DFT results

We ran rev-vdW-DF2 on the band of the Mo-Cl stretch of Cl bonded to Mo (mixed with the motion of the slab's own bonds; one mode per cell) at the reacting site after the step MoO2Cl2 → MoO2Cl* + Cl* on clean p(2×2)-reconstructed Si(100) surface with asymmetric dimers (lateral cell size 1.2 nm²) (remark: the product may have lower forms; less sure, as it couples to atoms that were held) and found that its band position (harmonic approximation) is 375 cm⁻¹.